Calculated properties

Task: estimate the DFT (PBEsol) result for SnGe3S2Se2 (space group R3m) (at 3 GPa) (remark: without LO-TO splitting).
Answer: highest Γ-point phonon frequency 258 cm⁻¹

Task: estimate the HSE06+D3(BJ) result for Hf2Sn2Se5S3 (space group Cm) (remark: doubtful).
Answer: electron effective mass 0.49 m₀

Task: estimate the OFR2 result for IrAl (space group P3m1, No. 156).
Answer: D(E) averaged from about 0.2 eV below to about 0.2 eV above E_F 0.589 states/eV per atom

Task: estimate the r2SCAN+D3(BJ)-ATM result for YGaO3 (space group R32, No. 155).
Answer: electron effective mass 0.39 m₀

Task: estimate the r2SCAN meta-GGA result for Li3TaO4 (space group I-42m, No. 121).
Answer: lowest ω_opt(Γ) (< 0 if imaginary) 251.2 cm⁻¹, ε_∞ (isotropic average) 2.950, mean long-wavelength refractive index 1.718 and birefringence Δn (n_e − n_o) -0.012

Task: estimate the HSE06+D3(BJ) result for Pt2Br5ClI2 (space group Cm, No. 8).
Answer: hole effective mass (harmonic mean over directions) 0.634 m₀

Q: What does HSE06 hybrid DFT give for NbPt (space group P2/m) (on the lattice of NbCu)?
A: The D(E) averaged from about 0.2 eV below to about 0.2 eV above E_F is 0.378 states/eV per atom.

Task: estimate the M11 result for TlSb2O4Br (space group P4/mmm, No. 123).
Answer: calculated minimum vertical band gap 7.096 eV and median optical excitation energy 11.24 eV